EAM (force field) predicts that B2 NiAl in Pm-3m (+1.6% biaxial strain in the (111) plane) has an energy relative to the unstrained cell of 6.242 meV/atom and a mean in-plane stress, positive in tension of 5.345 GPa.